DFT results

[r2SCAN+rVV10] hydroxylated (101) surface of α-cristobalite SiO2, 4.9 OH nm⁻², all single silanols, reaction O-H* + SiMe3(OMe) → O-SiMe3* + MeOH (first ligand exchange), 1.63 nm² supercell: length of the new Si-O bond in the product = 1.67 Å